First-principles data

[r²SCAN] Zr3W2 (I4/mmm), uniaxial strain ∥ [001]: +0.8%: lattice parameter a = 3.375 Å, c = 17.42 Å, theoretical density = 10.73 g/cm3, ⟨dNN⟩ = 2.853 Å, minimum distance from W to its nearest neighbors = 2.828 Å, distance from W to its farthest first-shell neighbor = 2.954 Å
[LAK] Ca2OsBiO6 (R-3) (remark: doubtful: the run may have ended in a false, metastable or unconverged electronic or spin state): max. atomic spin moment ms = 0.000 μ_B
[PBEsol+D3] In3Ga2AlP6 (Pm), [010]–[100] shear strain: +6.75%: hole effective mass (harmonic mean over directions) = 0.214 m0
[LDA] Mn3GaVSe8 (R3m) (remark: doubtful: it includes the strain energy of another functional's geometry): formation enthalpy = -0.5 eV/atom
[PET-OMat-S (machine-learned potential)] PdNi3S4 (P-43m) (remark: without LO-TO splitting): highest Γ-point phonon frequency = 317 cm-1
[PBEsol+SOC] YSb2 (P4/nmm), on the lattice of USb2: theoretical E_gap = 0.0 eV
[SevenNet-0 (machine-learned potential)] ordered Mg0.5Cd0.5Te (P-4m2): bulk elastic modulus = 37 GPa
[DD-RSH-CAM] GeCl2Br2 (C2/c), at 3 GPa: theoretical E_gap = 5.9 eV
[PBEsol+SOC] Cs2WI6 (Fm-3m): DOS near EF (about ±0.2 eV) = 0.920 states/eV per atom
[GGA-PBEsol] Cd5BeS3Te3 (Cm): hole effective mass (harmonic mean over directions) = 0.256 m0
[BEEF-vdW] PdNi4 (C2/m): magnetic moment per atom = 0.6 μB/atom
[SevenNet-l3i5 (machine-learned potential)] Sc2PdSb3 (P-4m2), (001) in-plane biaxial strain of +0.75% (remark: doubtful: it relaxed to a cell whose proportions differ from the given one's by over 8%): E_strain = 1.123 meV atom⁻¹, mean in-plane stress σ∥ (positive = tensile) = 1.060 GPa
[GGA-PBEsol] Cu2GaVS4 (I-4): theoretical E_gap = 0.3 eV
[r²SCAN] Mo5Ni4 (I4/mmm), +1% uniaxial strain along [110]: lattice parameter a = 8.225 Å, c = 3.549 Å, theoretical density = 9.884 g/cm3, ⟨dNN⟩ = 2.575 Å, minimum distance from Ni to its nearest neighbors = 2.566 Å, distance from Ni to its farthest first-shell neighbor = 2.783 Å
[r²SCAN] Pt8Sn (I4/mmm), -1.6% biaxial strain in the (110) plane: theoretical E_gap = 0.0 eV
[r2SCAN+SOC] Ga2Al5P4Bi3 (R3m): formation enthalpy = -0.3 eV/atom
[HSE] BaCo2Si (P6_3/mmc): DOS near EF (about ±0.2 eV) = 0.281 states/eV per atom, electron spin polarization in an energy window around EF = -10.15 %, max. atomic spin moment ms = 1.996 μ_B
[MACE-MPA-0 (machine-learned potential)] Zr2SnC MAX phase (P63/mmc): elastic stiffness c44 = 100.3 GPa, polycrystalline Poisson's ratio ν (Hill average) = 0.250, longitudinal sound velocity vl (polycrystalline) = 6.249 km s⁻¹, isotropic aggregate VS = 3.607 km s⁻¹, θD from the mean sound velocity = 455.4 K
[LDA] KYFeCl6 (P312): max. atomic spin moment ms = 3.352 μ_B
[r2SCAN+D3(BJ)] C2H4N4 (Cc) (remark: doubtful): effective mass of electrons = 9.17 m0
[PBEsol+U] GdSn3 (P4/mmm), -1.5% uniaxial strain along [110]: DOS near EF (about ±0.4 eV) = 0.480 states/eV per atom, max. atomic spin moment ms = 6.944 μ_B
[r²SCAN] stannite Cu2HgSnS4, P = 4 GPa: volume per atom = 20 Å^3/atom
[GGA-PBEsol] CrV2CN2 (Fmmm): distance from V to its farthest first-shell neighbor = 2.196 Å
[r²SCAN] Ti5In4Ga (P4/mmm), +1.5% uniaxial strain along [110]: DOS near EF (about ±0.2 eV) = 0.726 states/eV per atom, E_strain = 1.458 meV atom⁻¹, uniaxial normal stress (compression negative) = 1.837 GPa